Mg-Pd-Pt compound Mg$_{2}$Pd$_{5}$Pt in Pbam by DFT (r2SCAN) -> Fermi-level density of states g(E$_{F}$) in the presence of SOC 0.87 per eV per atom
Ba-Ir-Ga compound Ba$_{3}$Ir$_{2}$Ga$_{4}$ in C2/m by DFT (r2SCAN) -> Fermi-level density of states g(E$_{F}$) in the presence of SOC 0.61 per eV per atom
Zr-Ta-Rh compound Zr$_{6}$TaRh$_{5}$ in Immm by DFT (r2SCAN) -> Fermi-level density of states g(E$_{F}$) in the presence of SOC 0.76 per eV per atom, cohesion energy calculated with SO coupling 6.26 eV atom⁻¹
copper telluride (CuTe) in C2/m by DFT (r2SCAN) -> Fermi-level density of states g(E$_{F}$) in the presence of SOC 0.49 per eV per atom
Hf2ZrP2 in P4/mbm by DFT (r2SCAN) -> Fermi-level density of states g(E$_{F}$) in the presence of SOC 0.35 per eV per atom, cohesion energy calculated with SO coupling 6.10 eV atom⁻¹
Ta-Rh-Ga compound TaRh$_{5}$Ga$_{4}$ in P4/mmm by DFT (r2SCAN) -> Fermi-level density of states g(E$_{F}$) in the presence of SOC 0.33 per eV per atom
magnesium scandium hafnium sulfide (MgScHfS$_{4}$) in Imma by DFT (r2SCAN) -> Fermi-level density of states g(E$_{F}$) in the presence of SOC 0.37 per eV per atom, cohesion energy calculated with SO coupling 5.22 eV atom⁻¹
Co-Ir-Al compound CoIr$_{5}$Al$_{4}$ in P4/mmm by DFT (r2SCAN) -> Fermi-level density of states g(E$_{F}$) in the presence of SOC 0.26 per eV per atom, cohesion energy calculated with SO coupling 5.87 eV atom⁻¹
Mg-Zn-Sn compound Mg$_{6}$Zn$_{2}$Sn in Immm by DFT (r2SCAN) -> Fermi-level density of states g(E$_{F}$) in the presence of SOC 0.36 per eV per atom
lanthanum bismuth selenide (La$_{6}$Bi$_{5}$Se) in C2/m by r2SCAN+rVV10 -> Fermi-level density of states g(E$_{F}$) in the presence of SOC 0.25 per eV per atom
Sr-Ti-Ta-Ir compound SrTiTaIr$_{2}$ in I-4m2 by DFT (r2SCAN) -> Fermi-level density of states g(E$_{F}$) in the presence of SOC 0.66 per eV per atom
Bi in Pmmn by r2SCAN+rVV10 -> Fermi-level density of states g(E$_{F}$) in the presence of SOC 0.17 per eV per atom